Computed values

compound  space group  case  theory  maximum atomic displacement in the host lattice [Å]
Sr8PtBi5  No. 82  neutral strontium self-interstitial (Sr_i), calculated in a cell of 28 atoms  r²SCAN  0.823